Calculated properties

- gadolinium-doped Hf0.25Zr0.75O2, monoclinic P21/c polymorph, 12.5% cation-site substitution, 3.12% of O sites vacant as compensation, 0 GPa, Zr21Hf7Gd4O62 quasirandom supercell, single configuration: r²SCAN+rVV10 average Born effective charge of Gd 4.00 e, average Born effective charge of Zr 5.20 e, average Born effective charge of Hf 5.18 e, average Born effective charge of O -2.60 e
- gas-phase reaction AlH2Br → AlHBr + H: a collision-limit estimate on ωB97M-V//PBE0-D3(BJ) with Lindemann falloff (remark: not checked against measurements) upper-limit log10 k (k in s⁻¹) at 300 °C with 100 Pa of N2 as bath gas -19.8
- (Mg, Si)-codoped GaN in the rocksalt structure (4.17% and 4.17% of cation sites, respectively), 0 GPa, Ga44Mg2Si2N48 quasirandom supercell, single configuration: DFT (r2SCAN) (remark: not checked against measurements) a 4.211 Å
- single In adatom on 1L-MoS2: r²SCAN+rVV10 (remark: this method missed its lab check on metal adatoms; may depend on the cell and k-mesh) adatom adsorption energy, E_ads = E(slab+atom) − E(slab) − E(atom) -1.342 eV
- Ir (Fm-3m), B step (close-packed, with a triangular microfacet) on the (111) surface, unreconstructed, one layer high, from the vicinal (553) surface with terraces 10.2 Å wide: LDA on rescaled PBEsol geometries (remark: the same calculation in r2SCAN+rVV10 missed its lab check) formation energy per step-edge period 681 meV, step line energy 251.8 meV/Å
- ZrO2 (Pca21), Au on Zr's site, with the pure elements as reservoirs: hybrid DFT (HSE06) (remark: a hybrid suits this metal reservoir poorly; not checked against measurements) formation energy (charge -3, Fermi level at VBM) 20.66 eV
- free-standing HfO2 slab (parent phase: tetragonal P42/nmc, orientation: (110), cation layers: 8), hkl in the 3.6 × 3.6 × 5.2 Å cell setting, 2 H2O/26 Å² adsorbed on each face: HSE06 on r²SCAN+rVV10 geometries (remark: not checked against measurements; it may have no barrier to the lower form; sensitive to the arrangement of H; only metastable) absolute difference in E_vac between the top and bottom surfaces 0.01 eV, Δ(E_vac − E_VBM) relative to the bare film (bulk VBM, mean of the two faces) -2.29 eV
- a-Al2O3 (7.2 OH/nm²), reaction O-H* + Ta(NMe2)5 → O-Ta(NMe2)4* + HNMe2 (Ta(NMe2)5 = pentakis(dimethylamido)tantalum), surface cell area 1.11 nm², p = 10 Pa: transition-state theory on HSE06-D3(BJ)//r²SCAN+rVV10 (remark: not checked against measurements; one patch of a glass that a learned potential made; other bonds change too; the slab has a lower form) E_a,des of the gaseous product at 250 °C (Arrhenius) 0.71 eV, log10 k in s⁻¹ for the product desorption step at 250 °C 11.5
- a-InGaZnO4 (low density, 5.53 g/cc), O atom (neighbours Ga at 1.90 Å (which has 3 O), Ga at 1.91 Å (4 O), Ga at 1.93 Å (4 O); 2.35 Å from the defect) at an O vacancy (charge +1; the missing O was bonded to 1 In, 1 Ga and 1 Zn; nearest metals Ga at 1.7 Å, Zn at 1.9 Å, In at 2.3 Å, Ga at 2.8 Å and Ga at 3.3 Å): HSE06 on r²SCAN geometries (remark: not checked against measurements; a learned potential made the glass; this form is never the stable one in HSE06) ¹⁷O a_iso -55.7 MHz, ¹⁷O HFC tensor principal value of least magnitude -43.1 MHz, intermediate-magnitude ¹⁷O A-tensor principal component -43.6 MHz, principal ¹⁷O hyperfine coupling constant of largest magnitude -80.3 MHz
- Ru(acac)3 adsorbed on Si-precovered Ru(0001) (15.7 Si/nm²), 1.59 nm² cell, acac: acetylacetonate: rev-vdW-DF2 (remark: this method missed its lab check on clean surfaces; the search may have missed a lower arrangement of the layer) binding energy to the surface (negative if bound) -1.01 eV
- electron-impact fragmentation of SnOF2 gas into the cation SnF2⁺ and the atomic anion O⁻: CCSD(T)//ωB97X-D3(BJ) (remark: not checked against measurements) thermochemical threshold at 0 K 11.78 eV
- hydroxylated α-cristobalite SiO2(101) (single silanols, 4.9 OH/nm²), band of the O-H stretch of weakly hydrogen-bonded OH bonded to Si (2 modes per cell) at the reacting site before the step O-H* + SiMe2(NMe2)2 → O-SiMe2(NMe2)* + HNMe2, A_cell = 1.6 nm²: r²SCAN+rVV10 (remark: such values missed their lab check in r2SCAN+rVV10; rough for a hydrogen-bonded group) anharmonic frequency (Morse estimate) 3499 cm-1
- a free-standing (111) film of 5 cation layers cut from monoclinic (P21/c) Hf0.5Zr0.5O2, Hf and Zr in alternate planes, with 1 H2O taken up on each face per 49 Å² cell: one-shot HSE06 on r²SCAN+rVV10 orbitals and geometries (remark: this method missed its lab check; sensitive to the arrangement of H; the k-mesh can miss a band edge) ionization energy from the bulk VBM at the surface with the higher vacuum level 7.83 eV, ionisation energy from the bulk band edge (face with the lower vacuum level) 7.81 eV
- H-substituted ZnO (P63mc, O-site dopant fraction 2.08%, dopant density 8.8×10²⁰ cm⁻³), ordered doping, neutral 3m-symmetry centers, lattice parameters constrained to undoped r2SCAN values, excluding spin-orbit coupling: HSE06 on r²SCAN geometries (remark: this method missed its lab check; another form is close in energy, and other methods may prefer it) theoretical ΔE_g (undoped host, same electron density, jellium background) -0.105 eV, shift of the absorption edge to higher energy in the dopant-free host with the same number of extra electrons in jellium 1.056 eV, optical mass of the pristine host at the same free-electron density with compensating jellium 0.411 m_0, unscreened Drude plasma energy with the dopants replaced by jellium at the same free-electron density 1.72 eV
- β-Si3N4(0001) with mixed NH2 (6.0 per nm²) and NH (6.0 per nm²) termination, reaction N-HfCl3* + NH3 → N-HfCl2(NH2)* + HCl (co-reactant's ligand exchange; following N-H* + HfCl4 → N-HfCl3* + HCl; the grafted Hf is bonded to one N and three NH2 of the surface), lateral cell area of 1.50 nm²: transition-state theory on ωB97M-V//r²SCAN+rVV10 (remark: r2SCAN+rVV10 missed its lab check on barriers; the products lie above the transition state) log10(rate/s⁻¹) per free site from the gas at 1 Torr, 100 °C -10.5, log10(rate/s⁻¹) per free site from the gas at 1 Torr, 200 °C -7.9, log10(rate/s⁻¹) per free site from the gas at 1 Torr, 300 °C -6.2, log10(rate/s⁻¹) per free site from the gas at 1 Torr, 400 °C -4.9, common logarithm of the rate constant in s⁻¹ for the adsorbed reactant to cross the barrier at 100 °C -6.9, common logarithm of the rate constant in s⁻¹ for the adsorbed reactant to cross the barrier at 200 °C -3.0
- bare Mo(110), reaction MoO2Cl2 → MoO2Cl* + Cl* at a full inhibitor layer of chlorotrimethylsilane (bound by SiMe3Cl → SiC3H9* + Cl*; 2.0 per nm²), 1.54 nm² cell: rev-vdW-DF2//r²SCAN+rVV10 (remark: not checked against measurements; the inhibitors move aside, over an unknown barrier) reaction energy from the separated reactants to the adsorbed products -3.91 eV
- RuAl(110) (clean surface), N atom (bonded to 2 H and N, and to Ru of the surface; one of 2 alike) of intact adsorbed N2H4, adsorbate coverage of 1.00 per nm²: PBEsol ΔSCF on r²SCAN+rVV10 geometries (remark: not checked against measurements) N 1s core-electron binding energy shift (ΔCEBE) from N attached to 2 H and another N in an isolated N2H4 molecule, with the adsorbate-free slab's work function added -0.02 eV
- a single Mo adatom on Cu(111) with Mg in a quarter of its top layer: transition-state theory on RPBE with r²SCAN+rVV10's prefactor (remark: not checked against measurements; the added element's arrangement is assumed) k_hop per path along the easiest direction (T = 25 °C) 760 s⁻¹, k_hop per path along the easiest direction (T = 100 °C) 64000 s⁻¹, k_hop per path along the easiest direction (T = 250 °C) 1e+07 s⁻¹, k_hop per path along the easiest direction (T = 400 °C) 1.6e+08 s⁻¹
- single Ti atom adsorbed on monolayer 1T-HfS2: DFT (PBEsol) (remark: the same calculation in r2SCAN+rVV10 missed its lab check on barriers) adatom migration barrier for hopping in the most favorable direction 1.266 eV
- isolated H⁰–Se⁰ atom pair, ΔE = E_pair − ΣE_atom, lowest electronic state identified: scalar-relativistic MP2 (remark: not checked against measurements) V(r = 1.2 Å) -2.070 eV
- one I-for-Al substitution 5.4 Å deep in Al3Ti(110) with Al termination: BEEF-vdW on rescaled rev-vdW-DF2 geometries (remark: the same calculation in rev-vdW-DF2 missed its lab check on pure metals) energy to replace one aluminum atom with iodine, referred to gaseous HI less half a molecule of H2 and to solid aluminum 2.17 eV
- isolated W adatom on Rh(111): transition-state theory on PBEsol (remark: the same calculation in r2SCAN+rVV10 missed its lab check on barriers) k_hop per path along the easiest direction (T = 25 °C) 38000 s⁻¹, k_hop per path along the easiest direction (T = 100 °C) 1.4e+06 s⁻¹, k_hop per path along the easiest direction (T = 250 °C) 9.1e+07 s⁻¹, k_hop per path along the easiest direction (T = 400 °C) 9.1e+08 s⁻¹
- aqueous [Fe(C3H5NO2S)(H2O)3]⁺, octahedral, sextet, ligand bound by 1 amine N, 1 carboxyl O and 1 thiol S; ligand, in any protonation state: L-cysteinate: B3LYP-D4/C-PCM with no outer waters (remark: a ligand is largely a radical, so the oxidation state is only formal) harmonic frequency of the highest-energy normal mode 3818 cm-1
- cubic Au (Fm-3m, No. 225), (111) ESF: LDA on r²SCAN geometries (remark: not checked against measurements) fault energy per unit area 34.0 mJ/m²
- Zr_Al at the 180° (11-20) domain wall in wurtzite AlN, inversion domain boundary of armchair type, q = +1, areal defect density 1/(107 Å²): r²SCAN+rVV10 (remark: not checked against measurements; uncorrected for its images' field, which can attract the wall) E_bind (defect–wall, positive when attractive) 0.037 eV, abs(E_domain 1 − E_domain 2) of the defect 0.000 eV
- gas-phase reaction La(SiH3)3 → La(SiH3)2 + SiH3: a collision-limit estimate on CCSD(T)//PBE0-D3(BJ) (remark: not checked against measurements) maximum possible log10 k∞ at 200 °C, k∞ in s⁻¹ -8.0, maximum possible log10 k∞ at 300 °C, k∞ in s⁻¹ -3.6, maximum possible log10 k∞ at 400 °C, k∞ in s⁻¹ -0.6
- gas-phase reaction IrO2F2⁻ → IrOF2⁻ + O: ωB97M-V//ωB97X-D3(BJ) (remark: not checked against measurements; unsure, as CCSD(T) disagrees) dissociation energy (T = 0 K) 4.32 eV
- aqueous-phase reaction of OH⁻ with GeH2F-GeH3 (Ge cluster model) that breaks the Ge-Ge bond, associative attack at 1 molar etchant, with 3 more water molecules included explicitly: ωB97M-V/C-PCM//B3LYP-D4 (remark: this method missed its lab check; no saddle was found, so a constrained structure stands in for it; in ωB97M-V/SMD it lies below a neighboring minimum, so is no barrier from that side) ΔG of TS1 for Ge-O bond formation at 25 °C with respect to the separate reactants 32.6 kJ/mol
- a-In–Ga–Zn–O with cation ratio In:Ga:Zn = 1:2:1, Zn atom (bonded to 4 O; 3.10 Å from the defect) at an O vacancy holding one H (charge -1; as H on metal; the missing O was bonded to 1 In, 1 Ga and 1 Zn; nearest metals Ga at 1.7 Å, In at 2.1 Å, Zn at 2.5 Å, Ga at 2.9 Å and Ga at 3.1 Å): LAK on r²SCAN geometries (remark: such values missed their lab check; a learned potential made the glass; it may ionize in a larger cell; metals trap two of the electrons, and in HSE06 such forms are almost never as stable as charge +1; the sign means little, as η is near 1) ⁶⁷Zn NQCC (C_Q) -19.0 MHz
- scandium-doped Hf0.5Zr0.5O2, monoclinic P21/c polymorph, 6.25% cation-site substitution, 1.56% of O sites vacant as compensation, epitaxial constraint: polar phase (111), biaxial strain +3%, orientation of lowest energy for this phase, 1 SQS, Hf15Zr15Sc2O63: r²SCAN+rVV10 average QTAIM atomic charge of Sc 2.11 e, average QTAIM atomic charge of Hf 2.72 e, average QTAIM atomic charge of Zr 2.68 e, average QTAIM atomic charge of O -1.35 e
- reaction GaClI2(g) + e⁻ → GaClI(g) + I⁻(g): B2GP-PLYP-D3(BJ)//ωB97X-D3(BJ) (remark: not checked against measurements) thermochemical threshold at 0 K -0.05 eV
- vacancy-compensated Sr-doped Hf0.5Zr0.5O2 in the antipolar Pbca structure, 3.12% Sr on cation sites, 1.56% V_O on O sites, 0 GPa, Zr16Hf15SrO63 quasirandom supercell, single configuration: DFT (r2SCAN) (remark: not checked against measurements) energy difference from the polar Pca2_1 phase, E − E(Pca2_1) -13.4 meV per formula unit